DFT results

Within r2SCAN, Au substituting for Cd in Cd2HgS2Te (I-4m2) (1 in 10) is found to have a cell spin magnetic moment of 1 μ_B and a largest local spin magnetic moment μ<sub>spin</sub> of 0.189 μ_B.

K substituting for Sr in brownmillerite Sr2In2O5 (Ima2) (12.5% K) was studied in r2SCAN (remark: doubtful: the moment doesn't fit the electron count, so bands are partly filled on this k-mesh), where its cell spin magnetic moment equals 0.667 μ_B and its largest local spin magnetic moment μ<sub>spin</sub> equals 0.108 μ_B.

The Cl<sub>O</sub> defect (1-fold site) in a sheet of CuSO<sub>4</sub> (sublattice concentration 1/16) was studied in PBEsol+D3(BJ) (remark: not the ground state), where its cell spin magnetic moment equals 3 μ_B and its largest local spin magnetic moment μ<sub>spin</sub> equals 0.520 μ_B.

Within optB86b-vdW, the Li<sub>Si</sub> defect in Si<sub>2</sub>CN<sub>4</sub> (Pc) (sublattice concentration 1/8) is found to have a cell spin magnetic moment of 3 μ_B and a largest local spin magnetic moment μ<sub>spin</sub> of 0.419 μ_B.

Within v2-sregTM, the Pb<sub>Al</sub> defect (next to 6 Al and 8 Fe) in Fe<sub>2</sub>NiAl<sub>3</sub> (P4/mmm) (sublattice concentration 1/12) (remark: doubtful) is found to have a cell spin magnetic moment of 1.337 μ_B.

Within LDA, the V<sub>Zn</sub><sup>0</sup> defect (site 4 of 8) in ordered ZnS<sub>0.375</sub>Se<sub>0.375</sub>Te<sub>0.25</sub> (P3m1) (48-atom supercell) (remark: doubtful) is found to have a cell spin magnetic moment of 0.000 μ_B.

Within LDA, the In<sub>i</sub><sup>0</sup> defect in CaIn<sub>2</sub>PbCl<sub>6</sub> (R3) (30-atom supercell) (remark: doubtful) is found to have a cell spin magnetic moment of 0.334 μ_B and a largest local spin magnetic moment μ<sub>spin</sub> of 0.116 μ_B.

The N<sub>O</sub> defect in Cs<sub>2</sub>MoOCl<sub>5</sub> (I4mm) (sublattice concentration 1/4) was studied in r2SCAN, where its cell spin magnetic moment equals 3 μ_B and its largest local spin magnetic moment μ<sub>spin</sub> equals 0.480 μ_B.

A neutral Cl vacancy in PbFCl-type CaHCl (P4/nmm) (48-atom cell) was studied in PBEsol, where its cell spin magnetic moment equals 1 μ_B and its largest local spin magnetic moment μ<sub>spin</sub> equals 0.031 μ_B.

Within LDA, a neutral Cd vacancy (next to 4 Se) in Cd2HgSeTe2 (P3m1) (36-atom cell) (remark: doubtful: the moment doesn't fit the electron count, so bands are partly filled on this k-mesh) is found to have a cell spin magnetic moment of 1.003 μ_B and a largest local spin magnetic moment μ<sub>spin</sub> of 0.152 μ_B.

Bi substituting for Mn (12-fold site) in Mn4N (Pm-3m) (6.25% Bi) was studied in r2SCAN (remark: doubtful), where its cell spin magnetic moment equals 42.99 μ_B.

The Cr<sub>i</sub><sup>0</sup> defect in TlCrOsO<sub>6</sub> (P312) (27-atom supercell) was studied in PBEsol+SOC (remark: doubtful: the moment doesn't fit the electron count, so bands are partly filled on this k-mesh), where its cell spin magnetic moment equals 8.878 μ_B, its largest local spin magnetic moment μ<sub>spin</sub> equals 2.593 μ_B and its maximum absolute site-resolved orbital moment m<sub>orb</sub> equals 0.083 μ_B.

Within PBEsol, the Sn<sub>Ga</sub> defect (site 1 of 2) in In<sub>5</sub>Ga<sub>2</sub>P<sub>7</sub> (R3m) (sublattice concentration 1/6) (remark: doubtful: it relaxed to a cell whose proportions differ from the given one's by over 8%) is found to have a cell spin magnetic moment of 0.375 μ_B and a largest local spin magnetic moment μ<sub>spin</sub> of 0.056 μ_B.

The Ac<sub>i</sub><sup>0</sup> defect in AcOH (R-3m) (24-atom supercell) was studied in PBEsol (remark: doubtful), where its cell spin magnetic moment equals 0.106 μ_B and its largest local spin magnetic moment μ<sub>spin</sub> equals 0.002 μ_B.

The Cr<sub>V</sub> defect in CaV<sub>2</sub>O<sub>6</sub> (C2/m) (sublattice concentration 1/6) was studied in r2SCAN, where its cell spin magnetic moment equals 0.999 μ_B and its largest local spin magnetic moment μ<sub>spin</sub> equals 0.998 μ_B.

The Rb<sub>Ca</sub><sup>0</sup> defect in Rb<sub>2</sub>CaMgBi<sub>2</sub> (P-4m2) (24-atom supercell) was studied in PBEsol, where its cell spin magnetic moment equals 1 μ_B and its largest local spin magnetic moment μ<sub>spin</sub> equals 0.130 μ_B.